Calculated properties

Compound, Case, Theory, Lowest zone-center optical phonon frequency (negative if imaginary) [cm-1]
CuPt-type In0.5Al0.5P, "-3% biaxial strain in the (0001) plane, other dimensions held", PET-OMat-S+D3(BJ) (machine-learned potential), 55.84